Simulation summary

SiO2 on Si(001), Si atom (bonded to 1 H at 1.49 Å and 3 Si at 2.31 to 2.53 Å; 3.9 Å from the defect's centre; 0.9 Å into the Si from the interface) at a regular Si-Si bond with added H (charge -1; 0.3 Å into the amorphous SiO2 from the interface) in a stack by DFT-HSE06 (remark: one small model of the interface; the passivant doesn't stay bonded at the defect) => intrinsic-atomic-orbital (IAO) charge of Si (ground state) -0.01 e